rhombohedral AlCrO₃ [R3̄, #148]
functional: r2SCAN+U shifted to the HSE06 gap
direct absorption onset at α = 1 μm⁻¹: 5.36 eV
calculated E_onset − E_g: 0.06 eV
direct absorption onset at α = 10 μm⁻¹: 5.53 eV
optical absorption coefficient for vertical transitions at a wavelength of 589 nm: 0.00 per μm
limiting efficiency of a 0.5-micrometre-thick solar cell based on the direct absorption spectrum: 0.0 %